Computed values

| compound | system | method | remark | net spin on all the Si atoms [electrons] | net spin on all the V atoms [electrons] |
|---|---|---|---|---|---|
| diamond cubic Si | substitutional vanadium, q = 0, S = 1/2, near-D2d symmetry | PBEsol on HSE06 geometries | the ground state is unsure; not a gapped ground state in this method; sensitive to the k-mesh | -0.48 | 1.49 |